LDA predicts that the (11-20) surface of ZnSiN2 (space group P3m1) (6.1 Å film) (remark: doubtful: it includes the strain energy of another functional's geometry) has a surface energy per unit area of 1.56 J/m².
PBEsol gives the β-yttrium pyrosilicate (110) surface (16.3 Å slab) (remark: doubtful: it includes the strain energy of another functional's geometry) a surface energy per unit area of 1.05 J/m².
PBEsol gives the CsCl-type cobalt monosilicide (110) surface (7.8 Å slab) a surface energy per unit area of 1.15 J/m².
MACE-MPA-0 (machine-learned potential) predicts that the C1 Ge1 Sn2 (11-20) surface (space group R3m, No. 160) (5.9 Å slab) has a surface energy per unit area of 0.32 J/m².
LDA predicts that the aluminum oxide (11-20) surface (space group R-3, No. 148) (4.8 Å slab) (remark: doubtful: it includes the strain energy of another functional's geometry) has a surface energy per unit area of 2.08 J/m². As measured, Al2O3 (phase not stated) has a mean surface energy of 0.905 J/m² (face).
PBEsol predicts that the (100) surface of Ni2Al5 (space group C2/m) (8.9 Å film) has a surface energy per unit area of 1.21 J/m².
PET-MAD-S 1.6 (machine-learned potential) gives the Hf1 N1 Ti1 (010) surface (space group Cmmm, No. 65) (7.5 Å slab) a surface energy per unit area of 2.72 J/m².
PBE predicts that the β-iron monoboride (001) surface (6.0 Å slab) has a surface energy per unit area of 2.68 J/m².